At the r2SCAN+rVV10 level, Ni₃La₂MgSb₄ (P4̄m2) shows a density of states within about 0.4 eV of the Fermi level of 0.346 states/eV per atom.
According to SCAN+rVV10, the (100) surface plane of InPt₂Y₂ (P4/mbm) (7.7 Å film) has a work function of 3.45 eV.
According to HISS, a neutral vacancy on the Ni sublattice in AlCuNiZr (P3̄m1) (32-atom cell) has a density of states within about 0.4 eV of the Fermi level of 0.384 states/eV per atom.
At the MACE-MPA-0 (machine-learned potential) level, neutral antisite In on the Cu sublattice (site 1 of 2) in GaInCu₆ (P6̄m2) (24-atom cell, from the pure elements) shows a formation energy of 0.83 eV.
At the PBEsol level, SrBa₃O₄ (Amm2) shows a mean electron effective mass of 0.44 m_e.
At the BEEF-vdW level, RhTaZr₂ (P4/mmm) shows a density of states within about 0.4 eV of the Fermi level of 0.913 states/eV per atom.
According to HSE06, a neutral vacancy on the Ge sublattice in Sn₃AuCa₃Ge₂ (P31m) (27-atom cell) has a density of states within about 0.4 eV of the Fermi level of 0.314 states/eV per atom.
According to PBEsol+D3(BJ), a neutral vacancy on the Sr sublattice in Ba₂SrNBi (P4/mmm) (30-atom cell) (remark: doubtful) has a net spin moment of the cell of 0.500 μB and a largest spin moment on one atom of 0.195 μB.
According to r2SCAN, CoSc₂As (Amm2) has a lattice constant a of 3.886 Å, a lattice constant b of 3.594 Å, a lattice constant c of 9.922 Å, a density of 5.364 g/cm³, a mean distance to the nearest neighbour of 2.594 Å and a mean distance from As to its 9 nearest neighbours of 2.704 Å.
According to r2SCAN, Ru₄Mo₃W (P6̄m2) has a volume of 14.6 Å³/atom.
At the GW (G₀W₀@r2SCAN) level, tilasite (MgCaAsO₄F) shows a theoretical widest gap near the Fermi level of 7.454 eV and a theoretical gap between filled and empty levels of 7.454 eV.
At the HSE06 level, the (100) surface plane of Hg₄MgSe₅ (I4̄m2) (6.5 Å film) shows an electron affinity of 4.32 eV.